crystal  space group  system  theory  remark  result
tetragonal KNaMg<sub>2</sub>P<sub>2</sub>  #99  V<sub>P</sub>[0] (site 2 of 2), 24-atom cell  DFT (LDA)  doubtful  net spin moment of the cell 0.000 μB; largest spin moment on one atom 0.000 μB
monoclinic CoP<sub>2</sub>O<sub>7</sub>  #5  S<sub>O</sub> (site 1 of 4), 1 in 21  DFT (r2SCAN)  doubtful  net spin moment of the cell 13 μB
zinc blende HgSe  #216  Re<sub>Hg</sub>, 1 in 16  r2SCANh  doubtful  net spin moment of the cell 1 μB; largest spin moment on one atom 0.760 μB
rhombohedral Eu<sub>3</sub>B<sub>2</sub>O<sub>6</sub>  #167  V<sub>O</sub>[0], 44-atom cell  DFT (r2SCAN)  -  net spin moment of the cell 84 μB; largest spin moment on one atom 6.580 μB
Cu2ZnSiS4  Pc  Br substituting for S (site 2 of 4), 1 in 16  r2SCAN+D3(BJ)-ATM  -  net spin moment of the cell 1 μB; largest spin moment on one atom 0.275 μB
tetragonal Ti<sub>3</sub>Cu<sub>4</sub>  #139  W<sub>Ti</sub> (10-fold site), 1 in 15  DFT (r2SCAN)  doubtful  net spin moment of the cell 1.106 μB
trigonal YH<sub>6</sub>Cu<sub>3</sub>O<sub>6</sub>Cl<sub>3</sub>  #164  Se<sub>Cl</sub> (14-fold site), 1 in 6  LDA+U  not the ground state; doubtful  net spin moment of the cell 5 μB; largest spin moment on one atom 0.672 μB
BSF  Amm2  Br substituting for S, 1 in 8  r2SCAN+D3(BJ)  doubtful: the moment doesn't fit the electron count, so bands are partly filled on this k-mesh  net spin moment of the cell 0.683 μB; largest spin moment on one atom 0.051 μB
pyrite-type PbO<sub>2</sub>  -  Mg<sub>Pb</sub>, 12.5% Mg  DFT (PBEsol)  -  net spin moment of the cell 2.031 μB; largest spin moment on one atom 0.249 μB
tetragonal Ba<sub>2</sub>OTe  #129  Sb<sub>Te</sub>, 12.5% Sb  HLE16  -  net spin moment of the cell 1.001 μB; largest spin moment on one atom 0.343 μB
triclinic NaC<sub>4</sub>N<sub>3</sub>  #2  B<sub>C</sub> (site 2 of 4), 3.12% B  DFT (r2SCAN)  -  net spin moment of the cell 1 μB; largest spin moment on one atom 0.234 μB
tetragonal Na<sub>2</sub>CrO<sub>4</sub>  #121  V<sub>Na</sub>[0], 28-atom cell  DFT (r2SCAN)  -  net spin moment of the cell 1 μB; largest spin moment on one atom 0.098 μB
monoclinic NbOCl<sub>2</sub>Br  #5  Te<sub>Br</sub>, 1 in 6  r2SCAN+D3(BJ)-ATM  -  net spin moment of the cell 1 μB; largest spin moment on one atom 0.549 μB
M-carbon (C)  -  Li<sub>i</sub>[0], 32-atom cell  AM05  doubtful: the moment doesn't fit the electron count, so bands are partly filled on this k-mesh  net spin moment of the cell 0.851 μB; largest spin moment on one atom 0.191 μB
Ga4Se3S  P-6m2  Cd substituting for Ga (site 2 of 4), 3.12% Cd  r2SCAN+D3(BJ)  doubtful  net spin moment of the cell 0.125 μB; largest spin moment on one atom 0.015 μB
monoclinic La<sub>2</sub>MnNiO<sub>6</sub>  #14  O<sub>i</sub>[0], 40-atom cell  EV93  -  net spin moment of the cell 20 μB; largest spin moment on one atom 2.896 μB
calcite (CaCO<sub>3</sub>)  -  P<sub>O</sub>, 1 in 24  vdW-DF-C09  -  net spin moment of the cell 1 μB; largest spin moment on one atom 0.719 μB
trigonal GaAl<sub>5</sub>P<sub>2</sub>As<sub>4</sub>  #156  Al<sub>P</sub>[0] (next to 4 Al), 48-atom cell  r2SCAN+D3(BJ)-ATM  doubtful  net spin moment of the cell 0.222 μB; largest spin moment on one atom 0.038 μB
rhombohedral Li<sub>4</sub>OsH<sub>6</sub>  #167  Co<sub>Os</sub>, 1 in 4  vdW-DF-cx  -  net spin moment of the cell 0.999 μB; largest spin moment on one atom 0.503 μB
zircon-type ScVO<sub>4</sub>  -  Re<sub>V</sub>, 1 in 8  TASK  -  net spin moment of the cell 2 μB; largest spin moment on one atom 1.528 μB
akimotoite (MgSiO<sub>3</sub>)  #148  Br<sub>O</sub>, 16.7% Br  DFT (LDA)  -  net spin moment of the cell 0.980 μB; largest spin moment on one atom 0.080 μB
Ba2Se3S  P1  As substituting for Se (site 2 of 3), 1 in 18  WC  -  net spin moment of the cell 1 μB; largest spin moment on one atom 0.414 μB
Mg3V2O8  Cmce  In substituting for Mg (site 2 of 2), 1 in 6  TASK  -  net spin moment of the cell 1 μB; largest spin moment on one atom 0.499 μB
monoclinic Rb<sub>5</sub>SrK<sub>2</sub>Zn<sub>4</sub>Ge<sub>4</sub>  #8  far pair  r2SCAN+rVV10  doubtful  net spin moment of the cell 0.000 μB